[G0W0@ωB97X-D3(BJ)//ωB97X-D3(BJ)] gaseous CH2FCl, name: chlorofluoromethane (remark: not checked against measurements): E_B of occupied level 8 (numbered from the HOMO, degenerate levels grouped) = 22.8 eV, E_B of occupied level 9 (numbered from the HOMO, degenerate levels grouped) = 26.6 eV, E_B of occupied level 10 (numbered from the HOMO, degenerate levels grouped) = 38.4 eV
[r²SCAN] amorphous In-Ga-Zn oxide (In:Ga:Zn = 1:3:6), O atom (bonded to 2 Ga and 1 Zn at 1.82 to 1.98 Å), defect-free, quenched sample 7 (remark: such values missed their lab check; a learned potential made the glass): ¹⁷O quadrupolar coupling constant C_Q = 5.49 MHz, η (EFG) = 0.36
[r2SCAN-D4/SMD//B3LYP-D4 with no outer waters] aqueous ligand substitution [Ce(H2O)8]³⁺ + C6H15NO3 → [Ce(C6H15NO3)(H2O)5]³⁺ + 3 H2O, ligand, in any protonation state: triethanolamine (remark: the same calculation in ωB97M-V/SMD missed its lab check; the method's mean absolute error on like measurements is 10.1 log units; Ce's f orbital was held fixed, which can move it by several kJ/mol): decadic logarithm of the complexation constant at 25 °C = 6.0
[DD-RSH-CAM] rhombohedral LaAlO3 in R-3c, interstitial As (remark: a lower state may be missing; the guest may have taken a host atom's site; this method missed its lab check): maximum stable charge state, q_max = 5 e, lowest stable defect charge state = -3 e
[rev-vdW-DF2] Al(EtCp)(CH3) adsorbed on Al-terminated Ni2Al3(10-11) (remark: an adsorbate's ring lies on the surface, and has nearly left its metal): work-function difference between the surface with and without the adsorbate, one adsorbate per 1.21 nm² = -0.23 eV, wavenumber of the stiffest harmonic adsorbate mode = 3009 cm-1
[TASK on r2SCAN geometries] wurtzite CdS (P63mc) with I on 2.78% of the S sites (5.5×10²⁰ cm⁻³), periodic array of neutral dopants, at the undoped r2SCAN+rVV10 lattice, no spin-orbit coupling (remark: not checked against measurements): E_F − E_CBM of the pure host at equal electron concentration with a homogeneous compensating background charge = 0.829 eV
[r²SCAN] amorphous oxide of Ga and Zn in the atomic ratio 2:1, Ga atom (bonded to 4 O; to 5 O without the defect; 2.28 Å from the defect) at an O vacancy (charge 0; the missing O was bonded to 2 Ga and 1 Zn; nearest metals Ga at 1.6 Å, Zn at 1.8 Å, Ga at 2.3 Å, Ga at 2.5 Å and Zn at 3.4 Å) (remark: not checked against measurements; a learned potential made the glass; with the core hole its sign may differ): initial-state chemical shift of the Ga 1s binding energy from its mean in the defect-free film = 0.36 eV, initial-state Ga 1s core-level binding energy shift relative to the same atom in the defect-free structure = 0.45 eV
[RPBE//r2SCAN+rVV10] amorphous SiO2 with 4.1 F per nm², etch step (*O)SiF3 + F(g) → *O• + SiF4(g) (F• breaking the last Si-O back bond, from the Si side; once the site has reacted with 1 HF), at a site where one Si atom starts bonded to F at 1.56, F at 1.56, F at 1.57, O at 1.60 Å, 1.45 nm² cell (remark: r2SCAN+rVV10 missed its lab check on barriers; one patch of a glass that a learned potential made; one site of one small amorphous model; semilocal DFT tends to lower or remove radicals' barriers; the surface is metastable, as it has a lower form): reaction barrier with respect to the adsorbed reactant = 0.00 eV, transition-state energy relative to the separated reactants = -0.16 eV, reverse activation energy from the adsorbed products = 0.78 eV, overall activation energy with desorption included, taken as the largest climb from any state to a later one = 0.00 eV
[r2SCAN+rVV10] Ge(100)-(2×1), with one OH and one H on each dimer, and every OH on the same side of the row, surface O atom (bonded to Ge, and to Ti of the adsorbate; level with the adsorbate-free surface's top heavy atom) beside the adsorbed product of the step O-H* + TiCl4 → O-TiCl3* + HCl, coverage 0.78 per nm² (remark: the product may have lower forms): d(O–Ge) = 1.83 Å, O–Ti bond length to the adsorbate = 1.73 Å
[r2SCAN+rVV10] Ruddlesden-Popper phase Sr2TiO4 with 2 Ca substituted for Sr in a cell of 4 formula units, lowest arrangement found, stress-free, space group Cm, the ideal Ruddlesden-Popper cell's axes a ≤ b (remark: this method missed its lab check; its symmetry isn't settled): soft-mode frequency along the c axis = 354 cm-1, relative contribution of the soft mode to the lattice dielectric constant along c = 0.59
[RPBE//rev-vdW-DF2] the reaction SiHCl3* → SiHCl2* + Cl* on Si-terminated CoSi2(111) precovered with 4.0 (Cp) per nm², 1.49 nm² cell (remark: the layer has a lower arrangement that the search missed; the barrier may be too low, as DFT didn't follow the whole path): transition-state energy referenced to the vapor-phase reactant = 2.58 eV
[harmonic transition-state theory on RPBE//rev-vdW-DF2] loss of one H atom from adsorbed CHCHCHCHCHCH to the Pt(111) surface, leaving CHCHCHCHCHC* and H*: log₁₀ of the forward rate constant k_f (s⁻¹) at 200 °C = 5.7, log₁₀ of the forward rate constant k_f (s⁻¹) at 300 °C = 7.0, log₁₀ of the forward rate constant k_f (s⁻¹) at 400 °C = 7.9, log₁₀(k_−1/s⁻¹), reverse step, per site with θ = 1 for each reacting adsorbate, T = 300 °C = 5.3
[PBEsol on HSE06 geometries] monoclinic hafnium oxide, complex of a sulfur-for-oxygen substitution and a tantalum-for-hafnium substitution, charge 0, spin 1/2, on the O site with 3 Hf at a mean 2.08 Å, about C1 symmetry, nucleus: S with 1 Ta at 2.32 Å, 2 Hf at 2.38 to 2.53 Å and 1 O at 2.66 Å, part of the defect, 2.32 Å from the atom with the most spin: Voronoi spin population of the atom = 0.035 electrons
[r2SCAN+rVV10//rev-vdW-DF2] the reaction HI* → H* + I* on Al/Ir-terminated IrAl(110) precovered with 4.9 I per nm², 1.02 nm² cell (remark: the same calculation in rev-vdW-DF2 missed its lab check on clean surfaces' barriers; any barrier to entering the layer is left out): transition-state energy referenced to the vapor-phase reactant = -0.44 eV
[CCSD(T)//ωB97X-D3(BJ)] protolytic elimination of HCl from Al(CH3)2Cl + HBr to form Al(CH3)2Br in the gas phase (remark: the same calculation in ωB97M-V missed its lab check on activation energies; the saddle lies below the separated products; its basis overbinds saddles with such heavy atoms, so the barrier is probably too low): ΔH‡(298 K) relative to separated reactants on the singlet surface = -8.0 kJ/mol
[HSE06 on r2SCAN geometries] In-Ga-Zn oxide (amorphous, 2:1:3 metal atomic ratio), O atom (bonded to 2 In and 2 Zn; 2.64 Å from the defect) at an O vacancy holding one H (charge +1; as H on metal; the missing O was bonded to 3 In and 1 Zn; nearest metals In at 2.0 Å, In at 2.1 Å, Zn at 2.5 Å, In at 2.6 Å and Zn at 3.2 Å) (remark: such values missed their lab check; a learned potential made the glass): ¹⁷O quadrupolar coupling constant C_Q = -3.02 MHz
[LC-ωPBE-D3(BJ)/SMD//B3LYP-D4] oxidation of the Si–Ge bond in the SiGe cluster model Si(GeH3)2F-GeH3 by HO2⁻ in water, 1 M etchant, +3 explicit H2O, multi-step oxidation (remark: this method missed its lab check; another of the molecules may react from a side branch more easily; ωB97M-V's barriers for Ge and SiGe are far above those from measured etch rates): ΔG‡(25 °C, largest rise from reactants or any earlier minimum) = 46.5 kJ/mol
[RPBE//r2SCAN+rVV10] Mo(110) clean surface, reaction Mo(CO)6 → Mo(CO)5* + CO* (dissociative adsorption), slab model with a 1.12 nm² lateral cell (remark: r2SCAN+rVV10 missed its lab check on barriers; a higher saddle may lie on the way; the saddle covers only a later part of the step; the saddle covers only part of the step): reverse barrier = 0.26 eV
[HSE] AlN (aluminum nitride), complex of a titanium-for-aluminum substitution and an yttrium-for-aluminum substitution, charge 0, spin 1/2, about Cs symmetry, nucleus: Al with 4 N at 1.88 to 1.92 Å, 2.99 Å from the atom with the most spin: ²⁷Al C_Q = 2.73 MHz, quadrupole asymmetry parameter = 0.88, Voronoi spin population of the atom = 0.007 electrons, s-orbital spin population in the atom's PAW sphere = 0.002 electrons, p-orbital spin population in the atom's PAW sphere = 0.001 electrons, integrated d spin density inside the atomic PAW sphere = 0.002 electrons
[RPBE + defect scattering theory] Al2Sc in Fd-3m, complex of an interstitial oxygen atom and a scandium vacancy (remark: not checked against measurements): residual resistivity increase per at.% of defects, dilute limit = 45.2 μΩ cm per at.%
[HSE06 ΔSCF on r2SCAN geometries] In-Ga-Zn oxide (amorphous, 2:2:1 metal atomic ratio), Zn atom (neighbours O at 1.85, 1.93, 2.03 and 2.15 Å; nearest metal Ga at 2.71 Å; 2.89 Å from the defect) at interstitial H (charge +1; as a hydroxyl; nearest metals In at 2.7 Å, Zn at 2.9 Å, In at 3.0 Å, Zn at 3.0 Å and In at 3.0 Å) (remark: not checked against measurements; a learned potential made the glass; includes a lasting rearrangement of the glass; without the cell's charged background, about 0.2 eV higher per unit of positive charge): Zn 2p core-level shift (CLS) from the mean Zn binding energy in the pristine film = 0.44 eV
[TASK] Zn_Si defect near the interface between amorphous SiO2 and the amorphous InGaZnO4 beneath it, z = 1.0 Å into a-SiO2 (z = 0 at interface 1), bonding neighbors: 4 O (remark: one site in one model; a metastable level in HSE06; includes a wider rearrangement of the stack; involves a charge at which the stack's own anions bond to each other; not converged with the cell's size; the same calculation in HSE06 missed its lab check): (+1/0) charge transition level above the a-InGaZnO4 VBM = 1.46 eV
[rev-vdW-DF2] hydroxylated α-Al2O3(0001) with a bridging OH density of 15.3 nm⁻², band of the Si-O stretch of O bonded to two Al and Si (mixed with the bend of OH bonded to two Al; skeletal bend at Si bonded to three C and O; one mode per cell) at the reacting site before the step O-SiMe3* + AlMe3 → O-AlMe2* + SiMe4 (earlier: SiMe3(NMe2) binds at O-H and loses NMe2 as HNMe2), computational cell 1.4 nm² in area (remark: not checked against measurements): infrared intensity I_⊥ (per cell, field perpendicular to the surface plane) = 74 km/mol
[harmonic transition-state theory on optB88-vdW//rev-vdW-DF2] surface reaction [CH3][N]1[Si]2[N]([CH3])[C]12[CH3]* → cyclo[C(CH3)N(CH3)SiN(CH3)]* on the (10-11) facet of Ru (remark: the same calculation in rev-vdW-DF2 missed its lab check on barriers; further bonds break past the saddle): log10(k_rev/s⁻¹) at 300 °C = 11.6
[HSE] GaAs (gallium arsenide), complex of a tellurium-for-arsenic substitution and a gallium vacancy, ground-state configuration in each charge state: variation in defect formation energy with Fermi level at the top of the valence band, charge state -1, isotropic volume change of -1.5% = -34 meV, variation in defect formation energy with Fermi level at the top of the valence band, charge state -1, isotropic volume change of +1.5% = 17 meV, formation energy shift for q = -1 at E_F = E_V under +2% in-plane biaxial strain on (001), energetically preferred orientation = -158 meV, change in defect formation energy at -1% strain under uniaxial stress along [110] for charge state -1, most favorable orientation, Fermi level at the VBM = -98 meV, change in defect formation energy at +1% strain under uniaxial stress along [110] for charge state -1, most favorable orientation, Fermi level at the VBM = -52 meV
[HSE06 on r2SCAN geometries] CdTe:Al (F-43m, N_Al = 9.0×10²⁰ cm⁻³, 6.25% of Cd sites), periodic doping, neutral charge state, lattice vectors held at pristine r2SCAN+rVV10 values, SOC off (remark: not checked against measurements): ΔE_VBM (doped minus undoped, host cores aligned) = -0.111 eV, unfolded spectral weight of the valence band maximum = 95 %, Al character of the VBM = 0.2 %, change in CBM energy due to doping, with the host atom cores as reference = -0.187 eV, Bloch character retained by the conduction band edge = 97 %, aluminum character of the conduction band edge = 4.0 %
[HSE06 on r2SCAN geometries] Ga2O3 (amorphous), O atom (bonded to 3 Ga at 1.86 to 1.97 Å), undefected host, quenched structure no. 6 (remark: such values missed their lab check; a learned potential made the glass): ¹⁷O quadrupolar coupling constant C_Q = 4.46 MHz
[LAK on r2SCAN geometries] amorphous oxide of In and Zn in the atomic ratio 1:3, H atom (of a hydroxyl; nearest O at 0.990 and 1.84 Å; its O has Zn at 2.02 Å (which has 4 O), Zn at 2.06 Å (4 O), In at 2.20 Å (5 O)) at interstitial H (charge +1; as a hydroxyl; nearest metals Zn at 2.4 Å, Zn at 2.4 Å, Zn at 2.6 Å, Zn at 2.6 Å and In at 2.6 Å) (remark: such values missed their lab check, which had only other elements; a learned potential made the glass): ²H C_Q = 0.219 MHz, η (EFG) = 0.06
[r2SCAN+rVV10] α-AlF3 (01-12) surface with one additional AlF3 unit on it, ligand transfer F* + SiI(CH3)3 → I* + SiF(CH3)3, which hands I to the added Al atom (originally bonded to 5 F), periodic surface cell, 1.92 nm² in area (remark: this method missed its lab check on barriers; a higher saddle may lie on the way; a lower path may exist; the barrier may be largely the molecule's release from another site; the product has a lower form): overall activation energy with desorption included, taken as the largest climb from any state to a later one = 1.89 eV
[rev-vdW-DF2 on r2SCAN+rVV10 geometries] Si30B8O72 model of borosilicate glass with four B for every 15 Si, reaction Si-O + HCl → Si-Cl + H-O of one molecule with one Si-O bond, representative scissile bond of 1.61 Å, attacked Si center 4-fold coordinated by O, departing O 2-fold by Si with a bond angle of 144° (remark: not checked against measurements; the glass is a bond-switching model): pre-reactive complex energy relative to the separated reactants (free molecule and empty glass) = -0.39 eV
[TASK on r2SCAN geometries] Lu-substituted ZnO (P63mc, Zn-site dopant fraction 1.39%, dopant density 5.9×10²⁰ cm⁻³), neutral dopants on a regular lattice, r2SCAN cell of the dopant-free crystal, SOC off (remark: not checked against measurements): calculated bandgap of the undoped material = 2.066 eV
[GGA-PBEsol] a-InGaZnO4 surface at a coverage of 6.9 OH/nm², band of the bend of OH bonded to two Zn (the higher in wavenumber of 2 such; one mode per cell) at the reacting site before the step O-H* + O-WF5* → (O)2WF4* + HF (earlier: WF6 binds at O-H and loses F as HF), computational cell 1.2 nm² in area (remark: such values missed their lab check in r2SCAN+rVV10; one small patch, and a learned potential made the glass): ω_harm = 883 cm-1